At the LAK on r²SCAN geometries level, α-phase Ga2O3 (space group R-3c) with 3.12% of the Ga atoms replaced by W (1.3×10²¹ cm⁻³) (neutral-dopant supercell, cell held at the pristine r2SCAN lattice, point symmetry 3 at the site, spin-orbit coupling omitted) (remark: not checked against measurements) shows a computed average energy of the spin-majority W d gap state, referenced to the valence-band maximum of 3.61 eV, a computed lower band edge of the majority-channel W d gap level with respect to the VBM of 3.56 eV, a computed top of the majority-spin W d level in the gap above the valence band edge of 3.70 eV, a filling of the majority-spin tungsten d level in the gap of 100 % and a W contribution to the W d level within the band gap, majority-spin channel of 78 %.